r2SCAN+rVV10 run on BaNaP (P-62m), at T = 600 K finished: κ_lat = 1.1 W/mK, isotopically pure lattice thermal conductivity = 1.1 W/mK, lattice thermal conductivity at a grain size of 100 nm = 0.95 W/mK, lattice component of thermal diffusivity = 0.79 mm²/s, volumetric heat capacity at constant volume = 1.46 MJ/(m³ K), heat-capacity-weighted phonon–phonon linewidth in per cent of frequency = 5.2
r2SCAN+U run on NbMnO3 (P-1), at T = 600 K finished: lattice contribution to the thermal conductivity parallel to a = 3.6 W/mK, κL,b = 3.7 W/mK, lattice thermal conductivity along [001] = 3.1 W/mK
r2SCAN+rVV10 run on YH2Br (P-3m1), at T = 600 K finished: κ_lat = 4.1 W/mK, isotopically pure lattice thermal conductivity = 4.1 W/mK, lattice thermal conductivity at a grain size of 100 nm = 3.3 W/mK, lattice component of thermal diffusivity = 1.9 mm²/s, volumetric heat capacity at constant volume = 2.15 MJ/(m³ K), heat-capacity-weighted phonon–phonon linewidth in per cent of frequency = 4.2
r2SCAN run on ordered AgBSe1.5S0.5 (C2), at T = 300 K finished: κ_lat = 0.93 W/mK, isotopically pure lattice thermal conductivity = 0.96 W/mK, lattice thermal conductivity at a grain size of 100 nm = 0.87 W/mK, lattice component of thermal diffusivity = 0.48 mm²/s, volumetric heat capacity at constant volume = 1.94 MJ/(m³ K), heat-capacity-weighted phonon–phonon linewidth in per cent of frequency = 4.6
r2SCAN+rVV10 run on Mg2Ba3Sb4 (C2/m), at T = 300 K (remark: metallic, and in good metals electrons carry most of the heat; the lattice part leaves out scattering by electrons, so may be too high) finished: κ_lat = 2.1 W/mK, isotopically pure lattice thermal conductivity = 2.1 W/mK, lattice thermal conductivity at a grain size of 100 nm = 1.6 W/mK, lattice component of thermal diffusivity = 1.8 mm²/s, volumetric heat capacity at constant volume = 1.14 MJ/(m³ K), heat-capacity-weighted phonon–phonon linewidth in per cent of frequency = 1.3
r2SCAN run on YLu7O12 (I212121), at T = 300 K finished: κ_lat = 12 W/mK, isotopically pure lattice thermal conductivity = 12 W/mK, lattice thermal conductivity at a grain size of 100 nm = 5.1 W/mK, lattice component of thermal diffusivity = 4.9 mm²/s, volumetric heat capacity at constant volume = 2.39 MJ/(m³ K), heat-capacity-weighted phonon–phonon linewidth in per cent of frequency = 1.3
r2SCAN+rVV10 run on RbSmS2 (R-3m), at 600 K finished: κ_lat = 1.9 W/mK, isotopically pure lattice thermal conductivity = 1.9 W/mK, lattice thermal conductivity at a grain size of 100 nm = 1.6 W/mK, lattice component of thermal diffusivity = 1.3 mm²/s, volumetric heat capacity at constant volume = 1.45 MJ/(m³ K), heat-capacity-weighted phonon–phonon linewidth in per cent of frequency = 4.0
r2SCAN run on Mg3ZnO4 (P4/mmm), at 300 K finished: κ_lat = 20 W/mK, isotopically pure lattice thermal conductivity = 21 W/mK, lattice thermal conductivity at a grain size of 100 nm = 10 W/mK, lattice component of thermal diffusivity = 5.9 mm²/s, volumetric heat capacity at constant volume = 3.38 MJ/(m³ K), heat-capacity-weighted phonon–phonon linewidth in per cent of frequency = 1.5
r2SCAN run on WTeO6 (R-3), at T = 300 K finished: lattice contribution to the thermal conductivity parallel to a = 25 W/mK, κL,b = 25 W/mK, lattice thermal conductivity along [001] = 34 W/mK
r2SCAN run on AgMgP2O7 (C2), at 300 K finished: lattice contribution to the thermal conductivity parallel to a = 2.6 W/mK, κL,b = 2.9 W/mK, lattice thermal conductivity along [001] = 3.5 W/mK
r2SCAN+U run on TiMnSr4O8 (Cmmm), at T = 300 K finished: lattice contribution to the thermal conductivity parallel to a = 8.1 W/mK, κL,b = 6.3 W/mK, lattice thermal conductivity along [001] = 8.1 W/mK
r2SCAN run on Be2MgN2 (P-3m1), at T = 300 K finished: κ_lat = 41 W/mK, isotopically pure lattice thermal conductivity = 43 W/mK, lattice thermal conductivity at a grain size of 100 nm = 26 W/mK, lattice component of thermal diffusivity = 13 mm²/s, volumetric heat capacity at constant volume = 3.13 MJ/(m³ K), heat-capacity-weighted phonon–phonon linewidth in per cent of frequency = 0.71
r2SCAN+U run on MnP2O7 (P21), at T = 300 K finished: lattice contribution to the thermal conductivity parallel to a = 6.9 W/mK, κL,b = 3.9 W/mK, lattice thermal conductivity along [001] = 5.6 W/mK
r2SCAN+U run on RhFeMgO4 (P4122), at T = 300 K finished: lattice contribution to the thermal conductivity parallel to a = 33 W/mK, κL,b = 33 W/mK, lattice thermal conductivity along [001] = 35 W/mK
r2SCAN+U+rVV10 run on titanium trichloride (C2/c), at T = 300 K finished: lattice contribution to the thermal conductivity parallel to a = 3.9 W/mK, κL,b = 3.8 W/mK, lattice thermal conductivity along [001] = 0.78 W/mK
r2SCAN+U run on Co2Si(P2O7)2 (C2/c), at 600 K finished: κ_lat = 1.8 W/mK, isotopically pure lattice thermal conductivity = 1.8 W/mK, lattice thermal conductivity at a grain size of 100 nm = 1.7 W/mK, lattice component of thermal diffusivity = 0.62 mm²/s, volumetric heat capacity at constant volume = 2.93 MJ/(m³ K), heat-capacity-weighted phonon–phonon linewidth in per cent of frequency = 4.9